compound & symmetry & functional & result & experiment \\
\hline
β-RuP4 & P-1 & DFT-r2SCAN & mass density 4.79 g/cm^3; ΔE vs. competing phases -45 meV per atom; atomization energy per atom 4.50 eV/atom & density 4.84 g/cm³ (h (triclinic), 298 K, X-ray density) \\
Ca$_5$Sm$_2$Rh & #12 & DFT-PBEsol & mass density 3.48 g/cm^3; density of states at the Fermi level 1.08 per eV per atom & - \\
raspite (lead tungstate) & - & DFT-r2SCAN & mass density 8.31 g/cm^3; ΔE vs. competing phases -62 meV per atom; atomization energy per atom 5.77 eV/atom & density 8.465 g/cm³ (raspite) \\
GaSbO4 & Cmmm & DFT-r2SCAN & mass density 6.56 g/cm^3; ΔE vs. competing phases -99 meV per atom; atomization energy per atom 4.59 eV/atom & GaSbO4 (rutile, P42/mnm): density 6.54 g/cm³ \\
ScTc$_2$ & #227 & DFT-r2SCAN & mass density 7.92 g/cm^3; ΔE vs. competing phases 36 meV per atom; atomization energy per atom 5.80 eV/atom; density of states at the Fermi level 0.92 per eV per atom & - \\
RuGe & #62 & DFT-r2SCAN & mass density 9.81 g/cm^3; ΔE vs. competing phases 56 meV per atom; atomization energy per atom 5.30 eV/atom; density of states at the Fermi level 0.75 per eV per atom & - \\
YSbO$_4$ & #13 & DFT-r2SCAN & mass density 6.02 g/cm^3; ΔE vs. competing phases 26 meV per atom; atomization energy per atom 5.61 eV/atom & - \\
LiCuF$_4$ & #14 & DFT-r2SCAN & mass density 3.96 g/cm^3; ΔE vs. competing phases -7 meV per atom; atomization energy per atom 3.69 eV/atom & - \\
NiSiO$_4$ & #164 & r2SCAN+U & mass density 3.34 g/cm^3; ΔE vs. competing phases 107 meV per atom & - \\
Li$_2$CuAs & #194 & DFT-r2SCAN & mass density 4.27 g/cm^3; ΔE vs. competing phases -15 meV per atom; atomization energy per atom 3.07 eV/atom; density of states at the Fermi level 0.08 per eV per atom & - \\
SrCa$_3$Cd$_2$ & #191 & DFT-r2SCAN & mass density 3.10 g/cm^3; ΔE vs. competing phases 116 meV per atom; atomization energy per atom 1.84 eV/atom; density of states at the Fermi level 0.79 per eV per atom & - \\
AlNOF$_4$ & #7 & r2SCAN+rVV10 & mass density 2.87 g/cm^3; ΔE vs. competing phases -7 meV per atom; atomization energy per atom 4.59 eV/atom & - \\